DFT results

Formula	Symmetry	Case	Theory	Energy above the competing phase assemblage at the GGA-PBEsol level [meV per atom]
Sc₂Ni₂Pb	Cmmm	compare: mixture	PBEsol against the same mixture relaxed again	-1
ScBC	Cmcm	compare: mixture	PBEsol against the same mixture relaxed again	125
MoZn₇	Fm3̄m	compare: mixture	PBEsol against the same mixture relaxed again	13
PtSbS	P2₁3	compare: mixture	PBEsol against the same mixture relaxed again	15
CuBeGaSe₃	Cm	compare: mixture	PBEsol against the same mixture relaxed again	26
Mg₃PtAg₂	P3̄m1	compare: mixture	PBEsol against the same mixture relaxed again	4
Hf₅TaOs₄	P4/mmm	compare: mixture	PBEsol against the same mixture relaxed again	32